First-principles data

Compound  Space group  System  Method  Remark  Result
α-quartz SiO2(10-10) with 7.6 vicinal silanols per nm²  -  surface O atom (bonded to H and Si, and to Hf of the adsorbate; donating an H bond to O; level with the adsorbate-free surface's top heavy atom) beside intact adsorbed HfCl4, coverage 0.76 per nm²  r2SCAN+rVV10  -  O-H bond distance 1.01 Å; O-Si bond distance 1.65 Å; interatomic distance of the O-Hf bond (substrate to adsorbate) 2.29 Å; length of the hydrogen bond donated to oxygen, measured between H and the acceptor 1.55 Å
otherwise H-covered Ge(110)  -  reaction Si(SiH3)4(g) → Si(SiH3)3* + SiH3* (dissociative adsorption) at two bonded surface atoms (bare Ge and bare Ge), 1.36 nm² cell  r2SCAN+rVV10  -  final-state Si–Ge bond length (shorter of the two bonds formed) 2.39 Å; d(Si–Ge) in the product (longer of the two new bonds) 2.45 Å
amorphous In-Ga-Zn oxide (In:Ga:Zn = 1:4:1)  -  O atom (neighbours Ga at 1.98 Å (which has 5 O), Zn at 1.98 Å (4 O), Zn at 2.01 Å (4 O), In at 2.31 Å (5 O); 2.42 Å from the defect) at an O vacancy with one H 4.3 Å away (charge 0; as H on metal; the missing O was bonded to 3 Ga; the metals nearest to the vacant site are Ga at 1.7 Å, Zn at 2.0 Å, In at 2.1 Å, Ga at 3.1 Å and Zn at 3.4 Å)  HSE06 on r2SCAN geometries  not checked against measurements; a learned potential made the glass; this form is never the stable one in HSE06  ¹⁷O isotropic hyperfine coupling constant -37.1 MHz; smallest-magnitude ¹⁷O A-tensor principal component -28.3 MHz; intermediate-magnitude principal value of the ¹⁷O hyperfine tensor -28.7 MHz; largest-magnitude principal value of the ¹⁷O hyperfine tensor -54.2 MHz
amorphous ternary oxide containing indium and zinc in a mole ratio of 5 to 1  -  In atom (bonded to 6 O; 3.71 Å from the defect) at an O vacancy (charge +2; the missing O was bonded to 3 In; nearest metals In at 1.9 Å, In at 2.1 Å, In at 3.0 Å, In at 3.6 Å and In at 3.7 Å)  DFT-r2SCAN  such values missed their lab check, which had only other elements; a learned potential made the glass; includes a lasting rearrangement of the glass  ¹¹⁵In C_Q 257 MHz; asymmetry ηQ of the quadrupole coupling tensor 0.42
monoclinic ZrO2  P21/c  Zn on Zr's site, net spin 2 μB at charge +2 and 1 μB at charge +1  DD-r2SCAN  the same atoms are lower as another defect; one charge is never the lowest (negative U)  configuration-coordinate difference ΔQ between the q = +2 and q = +1 equilibrium geometries 3.53 amu^½ Å; peak atomic displacement for the +2/+1 charge-state pair 0.34 Å
zinc-blende InP  F-43m  Bi on In's site, net spin 0 μB at charge +2 and 1 μB at charge +1  r2SCAN + one-dimensional multiphonon theory with HSE06 coupling  other routes probably dominate; such values missed their lab check badly, and real capture can be far faster  direct multiphonon hole capture cross-section at room temperature, charge state +1 4.2e-20 cm²
near-interface N_O in an a-HfO2/a-InGa3Zn2O8 stack  -  interface 1, depth 1.9 Å into a-HfO2, CN(Hf) = 3, CN(Zn) = 1  HISS  one site in one model; one charge is only metastable; includes a wider rearrangement of the stack; not converged with the cell's size; the same calculation in HSE06 missed its lab check  (+3/+2) charge transition level above the a-InGa3Zn2O8 VBM 3.85 eV
lone copper adatom on a pseudomorphic Co monolayer film on Rh(111)  -  -  transition-state theory on r2SCAN+rVV10 with PBEsol's prefactor  not checked against measurements; the search for paths was incomplete; a lower site may have been missed; the added element's arrangement is assumed; only a scale, as the barrier is under 3 kT  hopping rate per path in the easiest direction at 25 °C 1.1e+12 s⁻¹; hopping rate per path in the easiest direction at 100 °C 1.3e+12 s⁻¹; hopping rate per path in the easiest direction at 250 °C 1.5e+12 s⁻¹; hopping rate per path in the easiest direction at 400 °C 1.7e+12 s⁻¹
1T-HfS2  P-3m1  Ni on Hf's site  r2SCAN+rVV10  -  no. of unpaired e⁻ (charge 0) 0.0; no. of unpaired e⁻ (charge -1) 1; no. of unpaired e⁻ (charge -2) 2; Ni local moment for q = -1 (PAW sphere) 0.79 Bohr magnetons; Ni local moment for q = -2 (PAW sphere) 1.39 Bohr magnetons
bare Ir(111)  -  C atom (in C2H6Al; bonded to 3 H and Al, and to Ir of the surface) of the adsorbed product of the step AlHMe2 → AlMe2* + H*, coverage 0.98 per nm²  PBEsol ΔSCF on r2SCAN+rVV10 geometries  not checked against measurements; the product may have lower forms  core-level C 1s binding-energy shift (relative to C bonded to 3 H and Al in gaseous AlHMe2, after adding the adsorbate-free surface's work function) -0.41 eV
monoclinic HfO2  P21/c  Nb on Hf's site next to S on O's site, charge -1, spin 1, on the O site with 3 Hf at a mean 2.08 Å, about C1 symmetry, nucleus: O with 3 Hf at 2.12 to 2.23 Å and 1 Nb at 2.17 Å, 2.17 Å from the atom with the most spin  PBEsol on HSE06 geometries  -  isotropic ¹⁷O hyperfine constant A_iso 0.34 MHz; anisotropic ¹⁷O hyperfine coupling constant b (A∥ = a + 2b) -2.47 MHz; net unpaired spin inside the atomic Voronoi polyhedron 0.075 electrons
a-In–Ga–Zn–O with cation ratio In:Ga:Zn = 1:3:2  -  O atom (neighbours Zn at 1.90 Å (which has 4 O), Ga at 1.91 Å (5 O), In at 2.16 Å (5 O); 2.44 Å from the defect) at interstitial H (charge -1; as H on metal; nearest metals In at 1.9 Å, Ga at 1.9 Å, Zn at 2.0 Å, Ga at 3.1 Å and Ga at 3.3 Å)  LAK ΔSCF on r2SCAN geometries  not checked against measurements; a learned potential made the glass; usually not the lowest form at this charge; without the cell's charged background, about 0.2 eV higher per unit of positive charge  core-electron binding energy shift ΔCEBE of O 1s from the O mean in the defect-free film -1.03 eV
a-In–Ga–Zn–O with cation ratio In:Ga:Zn = 2:3:1  -  O atom (bonded to 2 In and 1 Ga; to 2 In, 1 Ga and 1 Zn without the defect; 2.87 Å from the defect) at interstitial H (charge -1; as a hydroxyl; nearest metals Ga at 2.5 Å, In at 2.7 Å, In at 2.8 Å, In at 3.0 Å and Ga at 3.0 Å)  LAK on r2SCAN geometries  such values missed their lab check; a learned potential made the glass; it may ionize in a larger cell; metals trap two of the electrons, and in HSE06 such forms are almost never as stable as charge +1  ¹⁷O QCC (C_Q) 5.36 MHz
Si (Fd-3m) doped with 0.781 at.% substitutional S (3.9×10²⁰ cm⁻³)  -  neutral dopants on a regular lattice, r2SCAN cell of the dopant-free crystal, SOC off  LAK on r2SCAN geometries  not checked against measurements; its carriers are neither clearly free nor bound  EV(doped) − EV(undoped) with the host cores aligned -0.042 eV; band-unfolding weight of the VBM state 97 %; sulfur character of the valence band edge 0.6 %
F diffusion along the coherent interface of W(001) with TiN(001)  -  domain-matched at 1:1 surface unit cells, 0° twist, TiN carrying strains of 5.9% and 5.9%  DFT-r2SCAN  this method missed its lab check; an idealized interface; metastable, as the host can rebuild around the defect  total activation energy for diffusion along [010] 0.73 eV; total activation energy for diffusion along [-100] 0.73 eV; change in diffusion activation energy from bulk to boundary (direction of lowest activation energy) -0.23 eV; minimum Qgb plus segregation energy, relative to lattice diffusion -2.34 eV
amorphous ternary oxide containing gallium and zinc in a mole ratio of 1 to 5  -  O atom (bonded to 1 Ga and 3 Zn; 3.56 Å from the defect) at interstitial H (charge +1; as a hydroxyl; nearest metals Zn at 2.4 Å, Zn at 2.5 Å, Zn at 2.5 Å, Zn at 2.6 Å and Zn at 2.8 Å)  LAK on r2SCAN geometries  such values missed their lab check; a learned potential made the glass; includes a lasting rearrangement of the glass  ¹⁷O QCC (C_Q) 2.29 MHz